First-principles data

formula	case	functional	remark	⟨d⟩ of the stretching bonds [Å]
amorphous SiO2 with 4.1 OH per nm²	band of the antisymmetric Hf-Cl stretch of Cl bonded to Hf (one mode per cell) at the reacting site after the step O-H* + HfCl4 → O-HfCl3* + HCl, 1.5 nm² cell	DFT (PBEsol)	one small patch, and a learned potential made the glass; the product may have lower forms	2.387
a-InGaZnO4 with 6.9 surface OH sites per nm²	band of the Si-H stretch of SiH2 bonded to N and O (the higher in wavenumber of 2 such; one mode per cell) at the reacting site before the step O-H* + O-SiH2(NEt2)* → (O)2SiH2* + HNEt2 (earlier: SiH2(NEt2)2 binds at O-H and loses NEt2 as HNEt2), 1.2 nm² per periodic cell	rev-vdW-DF2	one small patch, and a learned potential made the glass	1.496